Computed values

[r2SCAN meta-GGA] bixbyite In2O3 (Ia-3), Ga on In's site next to N on O's site, charge +2, C1 symmetry, atom: the defect's N, with 1 O, 1 Ga and 1 In as neighbours: largest eigenvalue of the on-site force-constant matrix (all other atoms held fixed) = 31.6 eV/Å², intermediate principal value of the onsite force-constant tensor Φii (all other atoms clamped) = 16.8 eV/Å², on-site force constant along the softest direction (all other atoms fixed) = 3.89 eV/Å²
[r2SCAN+rVV10] cation-deficient rocksalt ZnO with 4.17% Si and 4.17% compensating vacancies on the cation sublattice, no applied stress, one SQS realization with cell contents Zn44Si2O48: cell volume normalised by the number of cation sites = 19.03 Å³
[PBEsol on HSE06 geometries] baddeleyite (ZrO2), Ti replacing Zr neighboring Y replacing Zr, charge 0, spin 1/2, about C1 symmetry, nucleus: Ti with 6 O at 1.85 to 2.14 Å, part of the defect, 2.85 Å from the atom with the most spin (remark: not checked against measurements; a lower, rearranged state exists): ⁴⁷Ti quadrupolar coupling constant = -14.0 MHz
[HSE06 ΔSCF on r2SCAN+rVV10 geometries] clean (100) surface of germanium with p(2×2) ordering of buckled dimers, C atom (bonded to H and 2 C) of intact adsorbed pyrrole, adsorbed at an areal density of 0.78/nm² (remark: less sure, as electrons probably drifted into a level that the hole pulls down): C 1s BE (vs. E_vac of the adsorbate-free surface, one-point calibration to experiment) = 289.59 eV